Computed values

A Zn atom (bonded to 4 O; 3.53 Å from the defect) at an O vacancy holding one H (charge +1; as H on metal; the missing O was bonded to 1 In, 2 Ga and 1 Zn; nearest metals Zn at 2.0 Å, Ga at 2.2 Å, In at 2.3 Å, Zn at 3.3 Å and Ga at 3.4 Å) in amorphous InGaZnO4 was studied in LAK on r2SCAN geometries (remark: such values missed their lab check; a learned potential made the glass; includes a lasting rearrangement of the glass), where its quadrupole coupling C_Q of ⁶⁷Zn equals 25.0 MHz.